Simulation summary

Formula & Space group & Functional & Remark & Result \\
\hline
Nb & Im3̄m, cubic & r²SCAN+rVV10 & doubtful & mean density of states in a window of roughly ±0.4 eV centred on E_F 1.359 states/eV per atom \\
SnGe₃Si₈ & Cm, monoclinic & PET-OMat-S (machine-learned potential) & - & Debye temperature Θ_D from the average sound velocity 441.2 K \\